Computed values

Calculations on the orthorhombic SrLaGa₃(130) surface in Cmcm, #63 (top layer Ga, then Ga and Sr and, on the other side, top layer Sr, then La) with r2SCAN meta-GGA yield an average surface formation energy of 1.02 J/m2 and a mean tensile surface stress τ (in-plane average) of 0.4 N/m.
Calculations on Ag on La's site in La3AgSiS7 in P63 (in the growth that favours it most) with r2SCAN with HSE06 band edges yield a formation energy (E_F = E_g/2) of 0.99 eV.
Calculations on the trigonal BaZn₃(BO₃)₂F₂(101̄0) surface in P3̄, #147 (top layer a half layer of BaZn, then O) with r2SCAN meta-GGA yield a surface energy γ of 0.98 J/m2.
With r2SCAN with HSE06 band edges, we obtain for N_S in tetragonal Mg₂CdZnS₄ in I4̄2m, #121 a photoluminescence linewidth at 300 K for recombination of a conduction-band electron with the defect in charge state 0 of 0.43 eV.